Computed values

[r²SCAN] CdIn4O8Zn in F-43m, no. 216, +0.75% [001] uniaxial strain: electron effective mass = 0.20 electron masses
[PBEsol] C2Na2Pd in P-3m1, no. 164: electron effective mass = 0.21 electron masses
[GLLB-SC] Mo2SeS3, sheet, +1.6% biaxial strain in its plane: electron effective mass = 0.42 electron masses
[optB88-vdW] As2Ga3P in P3m1, no. 156, -3% [1-100] uniaxial strain (remark: doubtful): electron effective mass = 0.07 electron masses
[r²SCAN] Ge2HfO6Zr in P4mm, no. 99: electron effective mass = 0.52 electron masses
[PBE] CdHf2MgO6 in Pmn2_1, no. 31: electron effective mass = 0.41 electron masses
[PBEsol] K2NbBiO6 in R3 (remark: doubtful): electron effective mass = 0.65 electron masses
[LDA] AlAs2Sc in P3m1, no. 156: electron effective mass = 0.70 electron masses
[r²SCAN] LaFeO3 (lanthanum ferrite) in R3m, no. 160 (remark: doubtful): electron effective mass = 4.81 electron masses
[PBEsol] As4S3Se3, two-dimensional crystal: electron effective mass = 0.90 electron masses
[PBEsol] Be2AlN2Cl in P-6m2 (remark: doubtful): electron effective mass = 0.55 electron masses
[PBE] Al2GaN3 in I4/mmm, no. 139: electron effective mass = 0.46 electron masses
[PBEsol] HgMnTe2 in Cm: electron effective mass = 0.08 electron masses
[r²SCAN] CdZn3S2Te2 in Cmm2, +1% uniaxial strain along [001]: electron effective mass = 0.15 electron masses
[PBEsol] AgCl2Na in P3m1, no. 156: electron effective mass = 0.37 electron masses
[PBE] Cd2STe in Cm, no. 8: electron effective mass = 0.07 electron masses
[PBEsol] Br4Cl2LaSc in Pm, no. 6, +1.5% [001] uniaxial strain (remark: doubtful: it relaxed to a cell whose proportions differ from the given one's by over 8%): electron effective mass = 1.89 electron masses
[PBEsol] Al2BiLaO6 in I-42m, no. 121, -0.75% [100] uniaxial strain: electron effective mass = 0.29 electron masses
[RPBE] InN4Sc2Y in P2/m, no. 10: electron effective mass = 0.29 electron masses
[GLLB-SC] N2OTi2 in Cmc2_1, no. 36, (010) plane strained biaxially by +1.5%: electron effective mass = 1.10 electron masses
[optB88-vdW] PbGe4Se3Te2 in R3m, +2.4% biaxial strain in the (0001) plane: electron effective mass = 0.24 electron masses
[r²SCAN] N2OSiZr in Cc, no. 9, in the GeSiN2O lattice: electron effective mass = 1.67 electron masses
[LDA] YNbO4 (yttrium niobate) in Cmmm, no. 65, under an applied pressure of 7.5 GPa: electron effective mass = 0.83 electron masses
[r²SCAN] NbO10Ta2V in Pmm2, no. 25: electron effective mass = 0.93 electron masses